DFT results

We ran DFT (LDA) on rutile SnO2 in P42/mnm, No. 136 and found that its lowest Γ-point phonon frequency excluding acoustic modes (imaginary reported as negative) is 101.4 cm⁻¹.
When hexagonal CdSe (uniaxial strain ∥ [11-20]: -1.5%) is calculated with Stillinger-Weber (force field), the lowest Γ-point phonon frequency excluding acoustic modes (imaginary reported as negative) is 73.54 cm⁻¹.
We ran PET-OMat-S (machine-learned potential) on Al1 Co1 Pt2 in R3m, No. 160 and found that its lowest Γ-point phonon frequency excluding acoustic modes (imaginary reported as negative) is 55.56 cm⁻¹.
We ran PET-OMAD-S (machine-learned potential) on TaVRe in Imma and found that its lowest Γ-point phonon frequency excluding acoustic modes (imaginary reported as negative) is 115.5 cm⁻¹.
We ran DFT (PBEsol) on Al1 B1 N2 in Pmc21, No. 26 (+3% uniaxial deformation along [100], cell otherwise fixed) and found that its lowest Γ-point phonon frequency excluding acoustic modes (imaginary reported as negative) is 244.3 cm⁻¹, its direction-averaged optical dielectric constant is 4.866 and its n_avg (long-wavelength limit, mean over directions) is 2.206.
We ran MACE-MPA-0+D3(BJ) (machine-learned potential) on Br2 H2 K2 Zn1 in P4/mmm, No. 123 and found that its lowest Γ-point phonon frequency excluding acoustic modes (imaginary reported as negative) is -499.6 cm⁻¹.
When SiGe in P21/m (+2.4% biaxial strain in the (001) plane, other dimensions held) is calculated with GFN1-xTB (tight binding), the lowest Γ-point phonon frequency excluding acoustic modes (imaginary reported as negative) is 73.11 cm⁻¹.
When O3 Ti1 Y1 in Pm-3m, No. 221 is calculated with MACE-MPA-0 (machine-learned potential), the lowest Γ-point phonon frequency excluding acoustic modes (imaginary reported as negative) is -137.5 cm⁻¹.
When CdZnSe2 in P3m1 (at 2 GPa) is calculated with PET-MAD-S 1.6 (machine-learned potential), the lowest Γ-point phonon frequency excluding acoustic modes (imaginary reported as negative) is 39.63 cm⁻¹.
When Mg3P2 in P-3m1 is calculated with PET-MAD-S 1.6 (machine-learned potential), the lowest Γ-point phonon frequency excluding acoustic modes (imaginary reported as negative) is 162.4 cm⁻¹.
When MgZn3O4 in P3m1 (+2.4% biaxial strain in the (11-20) plane, other dimensions held) is calculated with PET-OMat-S (machine-learned potential), the lowest Γ-point phonon frequency excluding acoustic modes (imaginary reported as negative) is 76.35 cm⁻¹.
We ran MACE-MPA-0 (machine-learned potential) on GeHf2O6 in C2 and found that its lowest Γ-point phonon frequency excluding acoustic modes (imaginary reported as negative) is 82.40 cm⁻¹.
We ran DFT (PBEsol) on Ge1 Si7 in Pmm2, No. 25 (at a pressure of 4 GPa) and found that its lowest Γ-point phonon frequency excluding acoustic modes (imaginary reported as negative) is 94.43 cm⁻¹.
We ran MACE-MPA-0 (machine-learned potential) on Si1 Sn1 in P63mc, No. 186 and found that its lowest Γ-point phonon frequency excluding acoustic modes (imaginary reported as negative) is 67.31 cm⁻¹.
We ran DFT (PBE) on rutile TiO2 (at a pressure of 2.5 GPa) and found that its lowest Γ-point phonon frequency excluding acoustic modes (imaginary reported as negative) is -40.88 cm⁻¹, its direction-averaged optical dielectric constant is 7.914 and its n_avg (long-wavelength limit, mean over directions) is 2.813. Experimentally, TiO2 (rutile, P42/mnm) at ambient pressure has an electronic permittivity of 7.37 (weighted mean over directions) and a refractive index of 2.903 (at 589 nm, higher of two principal indices).
We ran MACE-MPA-0 (machine-learned potential) on Be1 Cd1 S1 Se1 in P3m1, No. 156 and found that its lowest Γ-point phonon frequency excluding acoustic modes (imaginary reported as negative) is 90.26 cm⁻¹.
We ran PET-OMat-S (machine-learned potential) on Cu3 Ni3 Ti1 W1 in Pmm2, No. 25 and found that its lowest Γ-point phonon frequency excluding acoustic modes (imaginary reported as negative) is -100.1 cm⁻¹.
We ran EAM (force field) on Fe1 Ni6 Pt1 in Fm-3m, No. 225 and found that its lowest Γ-point phonon frequency excluding acoustic modes (imaginary reported as negative) is 90.13 cm⁻¹.
When PdPt2 in P-3m1 is calculated with DFT (r2SCAN), the lowest Γ-point phonon frequency excluding acoustic modes (imaginary reported as negative) is 67.00 cm⁻¹.
We ran PET-OMat-S (machine-learned potential) on Ag1 Na1 O2 in C2/m, No. 12 and found that its lowest Γ-point phonon frequency excluding acoustic modes (imaginary reported as negative) is 117.3 cm⁻¹.
We ran PET-OMat-S (machine-learned potential) on Ge1 N2 Zr1 in P4/mmm, No. 123 and found that its lowest Γ-point phonon frequency excluding acoustic modes (imaginary reported as negative) is -176.8 cm⁻¹.
When Ba1 Cl1 F1 in F-43m, No. 216 is calculated with PET-OMAD-S (machine-learned potential), the lowest Γ-point phonon frequency excluding acoustic modes (imaginary reported as negative) is 72.39 cm⁻¹.
We ran PET-OMat-S (machine-learned potential) on Co1 Ir1 Si8 V2 in R3m, No. 160 and found that its lowest Γ-point phonon frequency excluding acoustic modes (imaginary reported as negative) is 76.60 cm⁻¹.
When Ba1 Mg1 Te4 in P21/c, No. 14 is calculated with DFT (PBEsol) (remark: doubtful), the lowest Γ-point phonon frequency excluding acoustic modes (imaginary reported as negative) is -97.77 cm⁻¹.
When F4 K1 Y1 in R-3m, No. 166 (+1.5% [0001]/[1-100] shear strain) is calculated with DFT (PBE), the lowest Γ-point phonon frequency excluding acoustic modes (imaginary reported as negative) is 86.34 cm⁻¹.
We ran DFT (PBEsol) on rutile HfO2 and found that its lowest Γ-point phonon frequency excluding acoustic modes (imaginary reported as negative) is 96.41 cm⁻¹, its direction-averaged optical dielectric constant is 4.724, its n_avg (long-wavelength limit, mean over directions) is 2.173 and its birefringence (ne − no) is 0.134. When HfO2 (phase not stated) is measured, the electronic permittivity is 4 (from refractive index squared) and the refractive index is 1.95 (infrared).
When Co2 O1 S1 in P-6m2, No. 187 (at a pressure of 2.5 GPa) is calculated with DFT (PBEsol), the lowest Γ-point phonon frequency excluding acoustic modes (imaginary reported as negative) is 158.4 cm⁻¹.
When tetragonal perovskite KNbO3 is calculated with DFT (PBEsol), the lowest Γ-point phonon frequency excluding acoustic modes (imaginary reported as negative) is -115.3 cm⁻¹ and the direction-averaged optical dielectric constant is 5.803. In the lab, KNbO3 (Amm2) shows an electronic permittivity of 4.69.
When 2H-BaMnO3 in P63/mmc is calculated with PET-OMat-S (machine-learned potential), the lowest Γ-point phonon frequency excluding acoustic modes (imaginary reported as negative) is -37.79 cm⁻¹.
We ran PET-OMat-S+D3(BJ) (machine-learned potential) on Bi1 S6 Sb3 in R3m, No. 160 and found that its lowest Γ-point phonon frequency excluding acoustic modes (imaginary reported as negative) is 21.28 cm⁻¹.
We ran revPBE on Al1 Ta1 in P4/mmm, No. 123 (uniaxial strain ∥ [001]: +2%) and found that its lowest Γ-point phonon frequency excluding acoustic modes (imaginary reported as negative) is 200.6 cm⁻¹.
We ran SevenNet-l3i5+D3(BJ) (machine-learned potential) on Ag1 H4 In1 O4 in P2/m, No. 10 and found that its lowest Γ-point phonon frequency excluding acoustic modes (imaginary reported as negative) is -190.7 cm⁻¹.